{"formula": "initially bare Al(111), then modified (added Cl: 10.9 per nm²)", "case": "recoil ejection of AlCl2 from the surface, kick along the outward normal to the group AlCl2 as a whole, which has 2 Al-Cl bonds to the surface and whose Al lies 1.96 Å below the highest atom, 0.83 nm² cell at 0 K, one trajectory after a recoil of 3.154 eV, the departing fragment being the kicked atoms with any ligands that hung on them, less any that have broken away", "xc": "r2SCAN molecular dynamics", "maximum restoring force on the departing fragment [eV/Å]": 2.63, "Δz at F_max for the departing fragment [Å]": 0.96}
{"formula": "Si(100)-(2×1), with one Br on each dimer atom", "case": "one impact of a neutral 5 eV F atom, incident along the normal, aimed at a point 0.1 Å from the highest Si atom, on a line that passes 0.77 Å from Br 2.1 Å above the top and 0.10 Å from Si at the top, slab at 0 K, at the moment of the greatest force on the projectile", "xc": "PBEsol on r2SCAN geometries", "remark": "not checked against measurements; one trajectory, not a mean", "PE vs. resting slab + distant projectile [eV]": 2.02}
{"formula": "5-coordinated surface site of GaF3 (01-12)", "case": "ligand transfer F* + Hhfac → hfac* + HF, which hands hfac to a top Ga atom (originally bonded to 5 F), A = 2.01 nm² per surface cell", "xc": "r2SCAN+rVV10", "bond length of the newly formed O–Ga bond in the product state [Å]": 1.92}
{"formula": "HfO2 + 3.12 at.% Be (cation basis), orthorhombic Pbca, antipolar, with 1.56% of O sites empty to balance the dopant charge", "case": "epitaxially strained to the (111) plane of the polar phase at +2% biaxial strain, in its own lowest-energy orientation, single Hf31BeO63 SQS", "xc": "LDA", "remark": "not checked against measurements", "smallest of the three pseudocubic lattice parameters [Å]": 5.019, "intermediate pseudo-cubic cell parameter [Å]": 5.023, "longest edge of the pseudocubic cell [Å]": 5.218}
{"formula": "hexafluoroacetylacetone (enol) adsorbed on hydroxylated β-Ga2O3(010), with 5.8 terminal OH and 5.8 bridging OH per nm²", "case": "not dissociated, surface concentration 0.73E14 cm-2", "xc": "RPBE-D3//r2SCAN+rVV10", "remark": "not checked against measurements", "ΔE_ads (negative means binding) [eV]": -0.42}
{"formula": "GaInO4Zn", "sg": "R3m, rhombohedral", "case": "beryllium substituting for gallium, orientationally averaged, ordered configuration, 1×10²⁰ cm⁻³ defects in the +1 charge state, without scattering by free carriers", "xc": "r2SCAN + T-matrix and Boltzmann transport", "remark": "this method missed its lab check on dopants that give free carriers; the defect's scattering is probably a little low; the real, disordered material conducts heat much less well", "κph at 300 K for a 20 nm phonon-boundary scattering length [W/(m K)]": 4.63, "κph at 300 K for a 100 nm phonon-boundary scattering length [W/(m K)]": 7.44, "κph at 300 K for a 1000 nm phonon-boundary scattering length [W/(m K)]": 12.2}
{"formula": "a bilayer of GaSe-type In2SeTe (Se-In-In-Te from the bottom) on GaSe-type In2SeTe (Te-In-In-Se from the bottom) in AbbA BaaB stacking", "case": "sites lettered from the bottom, anions in capitals", "xc": "HSE06 on r2SCAN+rVV10 geometries", "remark": "not checked against measurements", "calculated Eg [eV]": 1.59}
{"formula": "CoSi2(111) with Si–Co–Si trilayer termination and 8.2 N atoms nm⁻² adsorbed on the initially clean surface", "case": "A = 1.10 nm² per surface cell", "xc": "rev-vdW-DF2//r2SCAN+rVV10", "remark": "a rebuilt layer, which a real surface needn't reach", "work function [eV]": 4.74, "work function change relative to the unmodified surface [eV]": -0.56}